DFT results

At the HSE level, the As-N pair (As_Si–N_i) in 4H-SiC (4H polytype, charge +1, spin 1/2, on the quasi-cubic site of Si, about C1 symmetry, nucleus: Si with 4 C at 1.80 to 1.88 Å, 1.8 Å from the atom with the most spin) (remark: the isotropic part lacks core polarization) shows a ²⁹Si HFC Axx (principal value of smallest magnitude) of 30.3 MHz, an intermediate-magnitude principal value of the ²⁹Si hyperfine tensor of 31.0 MHz and a largest-magnitude principal value of the ²⁹Si hyperfine tensor of 33.9 MHz.
At the HSE level, Ge on Si's site next to interstitial Fe in diamond cubic Si (space group Fd-3m) (charge +1, spin 3/2, about Cs symmetry, nucleus: Si with 4 Si at 2.36 to 2.42 Å and 1 Fe at 2.71 Å, 2.71 Å from the atom with the most spin, mean of 2 alike) (remark: the isotropic part lacks core polarization) shows a ²⁹Si HFC Axx (principal value of smallest magnitude) of -4.68 MHz, an intermediate-magnitude principal value of the ²⁹Si hyperfine tensor of -5.50 MHz and a largest-magnitude principal value of the ²⁹Si hyperfine tensor of -7.86 MHz.